Computed values

DFT-PBEsol gives ordered In0.8Ga0.2P0.2Sb0.8 (R3m) a stiffness matrix element C33 of 90.82 GPa, a stiffness matrix element C44 of 20.76 GPa, a ν_VRH of 0.291, a Vickers hardness (empirical model) of 3.473 GPa, a speed of sound (longitudinal, polycrystalline) of 3.759 km s⁻¹ and a transverse sound velocity vt of the polycrystalline aggregate of 2.041 km s⁻¹. rVV10 gives ZrSn3S3Se5 (P3m1) a stiffness matrix element C33 of 34.85 GPa, a stiffness matrix element C44 of 8.87 GPa, a ν_VRH of 0.272 and a mh* (harmonic average over directions) of 1.018 m_e. DFT-PBEsol gives Cs2SiCl4Br2 (I4/mmm) a stiffness matrix element C33 of 14.75 GPa, a stiffness matrix element C44 of 6.91 GPa, a ν_VRH of 0.265, a speed of sound (longitudinal, polycrystalline) of 2.309 km s⁻¹, a transverse sound velocity vt of the polycrystalline aggregate of 1.305 km s⁻¹ and an elastic-constant Debye temperature TD of 138.3 K. DFT-PBEsol predicts that Ti2TaVC4 (R-3m) has a stiffness matrix element C33 of 541.1 GPa, a stiffness matrix element C44 of 230.5 GPa, a ν_VRH of 0.210, a speed of sound (longitudinal, polycrystalline) of 8.601 km s⁻¹, a transverse sound velocity vt of the polycrystalline aggregate of 5.213 km s⁻¹ and an elastic-constant Debye temperature TD of 799.6 K.